Computed values

PBEsol run on La6NO5(010) surface (space group C2/m), 10.9 Å slab finished: work function = 2.55 eV
HISS run on ZrNbNiP(010) surface (space group P21/m), 7.1 Å slab finished: work function = 3.69 eV
r2SCAN+SOC run on D03 Ta3W(110) surface, 4.6 Å slab finished: work function = 4.63 eV
OFR2 run on CoAl3(100) surface (space group P42/mnm), 6.2 Å slab finished: work function = 4.26 eV
optPBE-vdW run on Sc5Bi4Se (space group I4/mmm), (110) surface, 11.7 Å film finished: work function = 4.10 eV
PBEsol run on TaNbWMo (space group P4mm), (110) surface, 4.5 Å film finished: work function = 4.60 eV
PBEsol run on Pt2Ag3, (110) film, slab thickness ca. 9 Å, Miller indices {210} referred to the underlying cubic lattice finished: work function = 4.83 eV
HSE12s run on BaMgCu2(11-20) surface (space group R-3m), 4.5 Å slab finished: work function = 2.94 eV